DFT results

Crystal; Symmetry; System; Theory; Computed band gap [eV]
Ca2Ag; P-62m; -; LDA; 0.00
Hf4NiSn; P4/mcc; (101) surface, 6.3 Å film; r²SCAN; 0.00